Simulation summary

Formula; Symmetry; System; Method; Core-electron binding energy (CEBE) measured from the VB top [eV]; Core-electron binding energy shift (ΔCEBE) [eV]; Core-level binding energy shift due to initial-state effects [eV]; Core-level shift due to final-state effects [eV]
chalcopyrite CdSiAs2; I-42d, no. 122; As 3d, reference: arsenic, in space group 166; r2SCAN; 40.42; -1.28; -1.58; 0.30
MgV2O4; I41/a, no. 88; Mg 2p, reference: magnesium, in space group 194; r2SCAN; 49.96; 0.46; -1.45; 1.90